DFT results

r2SCAN run on Ba2PdGa7 (space group P-4m2), (100) surface finished: surface formation energy = 0.8 J m⁻²
r2SCAN+rVV10 run on Bi3Se4Br (space group C2/m), (101) surface finished: surface formation energy = 0.3 J m⁻²
r2SCAN+rVV10 run on wurtzite-stannite SnHgAg2Se4(0 1 0) surface finished: surface formation energy = 0.2 J m⁻²
r2SCAN run on Ga2CuSc3(11-21) surface (space group P-3m1) (remark: perhaps lowered by a distortion) finished: surface formation energy = 1.4 J m⁻²
r2SCAN+rVV10 run on ordered Mg0.2Cd0.8Se(3 1 0) surface (space group I-4) finished: surface formation energy = 0.6 J m⁻²
r2SCAN run on Al3CuY3Si2(21-30) surface (space group P-62m) finished: surface formation energy = 1.3 J m⁻²
r2SCAN run on BiScS3 (space group R3c), (01-12) surface finished: surface formation energy = 0.4 J m⁻²
r2SCAN run on GaZnON(0 1 0) surface (space group Pmc21) finished: surface formation energy = 0.8 J m⁻²
r2SCAN run on chalcopyrite MgSiP2(1 1 6) surface finished: surface formation energy = 1.1 J m⁻²
r2SCAN run on Heusler Zn2AuAg(3 3 1) surface finished: surface formation energy = 1.0 J m⁻²
r2SCAN run on Cu3InTe4 (space group P3m1), (01-11) surface (remark: perhaps lowered by a distortion) finished: surface formation energy = 0.2 J m⁻²
r2SCAN+rVV10 run on D023-ZrGa3 (space group I4/mmm), (112) surface finished: surface formation energy = 1.5 J m⁻²
r2SCAN run on Pb2OSe (space group P21/m), (001) surface finished: surface formation energy = 0.1 J m⁻²
r2SCAN+rVV10 run on Sc2Si (space group Pnma), (101) surface finished: surface formation energy = 1.6 J m⁻²
r2SCAN run on YAu8Al4 (space group I4/mmm), (100) surface finished: surface formation energy = 1.0 J m⁻²
r2SCAN run on WHfNa2O6(01-12) surface (space group R-3) (remark: may be polar) finished: surface formation energy = 1.4 J m⁻²
r2SCAN run on InAuMg2S4(0 0 1) surface (space group Cm), a different cut (remark: perhaps lowered by a distortion) finished: surface formation energy = 0.5 J m⁻²
r2SCAN+rVV10 run on Bi5Se5S2(2 0 1) surface (space group C2/m) finished: surface formation energy = 0.4 J m⁻²
r2SCAN run on D0a Cu3Ti(0 0 1) surface finished: surface formation energy = 1.9 J m⁻²
r2SCAN run on AlY3N2(10-11) surface (space group P63/mmc) finished: surface formation energy = 1.2 J m⁻²
r2SCAN+rVV10 run on Hf2Zn (space group I4/mmm), (100) surface finished: surface formation energy = 2.4 J m⁻²
r2SCAN run on B-Nb2O5(1 0 0) surface finished: surface formation energy = 0.9 J m⁻²
r2SCAN+rVV10 run on BiTlP2Se6(1 0 0) surface (space group P21/c) finished: surface formation energy = 0.2 J m⁻²
r2SCAN+rVV10 run on Bi3SbSe6 (space group R3m), (10-17) surface finished: surface formation energy = 0.5 J m⁻²